{"formula": "orthorhombic V2CuRuNi2Ga2", "sg": "C222", "xc": "r2SCAN", "average DOS within approximately ±0.2 eV of the Fermi level [states/eV per atom]": 0.760}
{"formula": "CrSn4", "sg": "Im-3m", "xc": "PBEsol", "compression modulus [GPa]": 60}